| Formula | Case | Method | Remark | Bond dissociation energy D_0 [eV] |
|---|---|---|---|---|
| the gas-phase dissociation SiCl(OEt) → Si(OEt) + Cl | - | r2SCAN-D4//ωB97X-D3(BJ) | not checked against measurements | 4.62 |
| gas-phase dissociation Sn(acac)2 → Sn(acac) + acac | acac: acetylacetonato | ωB97M-V//ωB97X-D3(BJ) | not checked against measurements | 3.63 |
| removal of SH from gaseous SbH2(SH) to leave SbH2 | - | CCSD(T)//ωB97X-D3(BJ) | not checked against measurements | 2.47 |
| gas-phase dissociation In(MeCp)Me → In(MeCp) + CH3 | - | PBE0-D3(BJ)//ωB97X-D3(BJ) | not checked against measurements | 0.27 |
| the gas-phase dissociation Mo(NtBu)H2 → MoH2 + NtBu | - | PBE0-D3(BJ)//ωB97X-D3(BJ) | not checked against measurements | 4.27 |
| the gas-phase dissociation AlH(NMe2) → Al(NMe2) + H | - | CCSD(T)//ωB97X-D3(BJ) | not checked against measurements | 1.76 |
| vapor-phase elimination of atomic Cl from NbFCl to give NbF | - | B2GP-PLYP-D3(BJ)//ωB97X-D3(BJ) | not checked against measurements | 5.21 |
| gas-phase dissociation Si(NH2)(OMe)3 → Si(OMe)3 + NH2 | - | B2GP-PLYP-D3(BJ)//ωB97X-D3(BJ) | not checked against measurements | 4.87 |
| gas-phase dissociation Ga(allyl)Me → GaMe + allyl | - | r2SCAN-D4//ωB97X-D3(BJ) | not checked against measurements | 0.80 |
| removal of NO from gaseous Co(CO)3(NO) to leave Co(CO)3 | - | ωB97M-V//ωB97X-D3(BJ) | not checked against measurements; spin-contaminated | 1.57 |
| gas-phase dissociation Hdmap → dmap + H | parent molecule: 1-dimethylamino-2-propanol, dmap: 1-dimethylamino-2-propoxyl radical | CCSD(T)//ωB97X-D3(BJ) | not checked against measurements | 4.53 |
| gas-phase dissociation iPrCpH → C5H5 (SMILES [C]1=CC=CC1) + iPr | parent molecule: 1-isopropylcyclopentadiene | r2SCAN-D4//ωB97X-D3(BJ) | not checked against measurements | 4.04 |
| gas-phase dissociation Ir(iPr-amd) → Ir + iPr-amd | iPr-amd: N,N'-diisopropylacetamidinato | r2SCAN-D4//ωB97X-D3(BJ) | not checked against measurements; includes a large, rough spin-orbit shift | 3.20 |
| vapor-phase elimination of atomic Cl from AlCl3(PH3) to give AlCl2(PH3) | - | ωB97M-V//ωB97X-D3(BJ) | not checked against measurements | 5.28 |
| gas-phase dissociation Zr(CF3)(OMe)3 → Zr(CF3)(OMe)2 + OCH3 | - | r2SCAN-D4//ωB97X-D3(BJ) | not checked against measurements | 4.69 |
| the gas-phase dissociation Zn(acac)2 → Zn(acac) + acac | acac: acetylacetonato | B2GP-PLYP-D3(BJ)//ωB97X-D3(BJ) | not checked against measurements | 4.40 |